Calculated properties

[DFT (PBEsol)] Co2ThSi2 (I4/mmm), point defect As_Si, 1-in-10 replacement: density of states within about 0.4 eV of the Fermi level = 0.731 states/eV per atom, net spin moment of the cell = 5.478 μB, largest spin moment on one atom = 0.603 μB
[rVV10] Mo3VTe2S6 (Pm): density of states within about 0.4 eV of the Fermi level = 0.423 states/eV per atom, energy of mixing from VMo3Te8 and VMo3S8 in the Pm structure = -36.62 meV/atom